the intermediate in the aqueous cleavage of the Si-O bond of Si(NH2)3-OSiH3 (a cluster model of silicon oxynitride) by OH⁻ with N(CH3)4⁺, 3 further explicit waters, etchant at 1 mol/L, its parts already together, associative path; at this point: adduct | B3LYP-D4/C-PCM | length of the Si–O bond to the leaving group: 1.802 angstrom
reaction Ti(C2H5)CpCl2* → TiCpCl2* + C2H5* on Al-terminated Al3Ti(110) | harmonic transition-state theory on r2SCAN+rVV10//rev-vdW-DF2 (remark: the same calculation in rev-vdW-DF2 missed its lab check on barriers; may include the slab's own magnetism; no saddle was found on the path) | log₁₀(k_−1/s⁻¹), reverse step, per site with θ = 1 for each reacting adsorbate, T = 300 °C: 2.7
a-Si3N4 with 4.3 NH2/nm² and 4.3 NH/nm², etch step (*N)2SiF2 + HF(g) + HF(g) → (*N)SiF3 + *NH + HF(g) (HF breaking the Si-N back bond, with a second HF as the proton's relay; once the site has reacted with 1 HF), site: Si, initial bonds: F 1.59 Å, F 1.60 Å, N 1.71 Å, N 1.73 Å, bond broken: 1.71 Å, cell area: 1.16 nm² | rev-vdW-DF2//r2SCAN+rVV10 (remark: not checked against measurements; a better way to the gas may need less; its edge-sharing tetrahedra may be unusually reactive; one patch of a glass that a learned potential made; one site of one small amorphous model; the surface is metastable, as it has a lower form) | desorption energy E_des of the volatile product: 0.43 eV
one Ir atom on free-standing monolayer 1H-WS2 with one W vacancy | RPBE on r2SCAN+rVV10 geometries (remark: not checked against measurements; leaving the opening costs more) | through-sheet diffusion barrier from where the atom lands: 0.13 eV
zircon-type HfSiO4, La–F defect pair (La_Hf–F_O), charge -1, spin 1/2, about Cs symmetry, nucleus: Hf with 7 O at 2.07 to 2.22 Å and 1 F at 2.37 Å, 3.31 Å from the atom with the most spin | PBEsol on HSE06 geometries (remark: this charge is never the stable one) | Voronoi spin population of the atom: 0.019 electrons
NiI adsorbed on the Al-terminated NiAl(100) surface | r2SCAN+rVV10//rev-vdW-DF2 (remark: the same calculation in rev-vdW-DF2 missed its lab check) | formation energy with Ni(s), HI(g) and H2(g) as reference states: -2.53 eV
As_Ga near the Al2O3/In0.5Ga0.5As(001) heterointerface on the cation-terminated face, 0.6 Å into In0.5Ga0.5As from interface 1 (cation-terminated top (001) face of In0.5Ga0.5As, in contact with Al2O3) | HSE06 (remark: one site in one model; this method missed its lab check) | (+2/0) charge transition level above the VBM of In0.5Ga0.5As: 0.39 eV
HfF4(-111), ligand transfer F* + HCl → Cl* + HF, which hands Cl to a top Hf atom (originally bonded to 6 F), 1.78 nm² cell | RPBE//r2SCAN+rVV10 (remark: r2SCAN+rVV10 missed its lab check on barriers; the barrier may be largely the molecule's release from another site) | activation energy from the adsorbed state: -0.01 eV | energy of the TS referenced to the separated reactants: 0.45 eV | reverse barrier from the adsorbed products: 0.07 eV
O vacancy with two H inside, in non-crystalline InGaZnO4, averaged over sites | DD-PBE0 + transition-state theory with r2SCAN prefactors (remark: a learned potential made the glass; not checked against measurements; a larger cell would probably lower r2SCAN's barrier at some sites) | log₁₀(k/s⁻¹), 2 M–H → H2 via the lowest barrier, charge state 0, 250 °C: 0.6
pristine molybdenum (110) substrate, Cl atom (bonded to Si) of intact adsorbed SiH3Cl, areal coverage of 0.89 per square nanometer | r2SCAN ΔSCF on r2SCAN+rVV10 geometries (remark: its lab check passed, but had no case like this; at best metastable, as a reacted form is lower) | Cl 2p3/2 binding energy (referenced to the Fermi level, calibrated to one measured line): 199.35 eV
(0001) face of hexagonal-phase La2O3 after hydroxylation, with OH at an areal density of 10.0 nm⁻², C atom (bonded to H and 2 C, and to La of the surface) of intact adsorbed acetylacetone (enol), areal coverage of 0.83 per square nanometer | PBEsol ΔSCF on r2SCAN+rVV10 geometries (remark: not checked against measurements; one of several forms of this termination; the surface is metastable, as it has a lower form; at best metastable, as a reacted form is lower; a bond of the surface opens; a little less sure, as it converged slowly) | C 1s binding energy shift relative to C bonded to H and 2 C in gas-phase acetylacetone: -2.77 eV
hydroxylated m-HfO2(-111) slab with 2.3 singly coordinated and 2.3 bridge-bonded OH groups per nm² of surface, N atom (in C4H12N2Sn; bonded to 2 C and Sn, and to Hf of the surface) of the adsorbed product of the step O-H* + O-Sn(NMe2)3* → (O)2Sn(NMe2)2* + HNMe2 (earlier: Sn(NMe2)4 binds at O-H and loses NMe2 as HNMe2), areal coverage of 0.76 per square nanometer | r2SCAN+rVV10 (remark: the product may have lower forms) | N-C bond distance: 1.48 angstrom | N-Sn bond distance: 2.17 angstrom | N(adsorbate)-Hf(surface) bond distance: 2.43 angstrom | vertical distance above the highest heavy atom of the adsorbate-free surface: 0.6 angstrom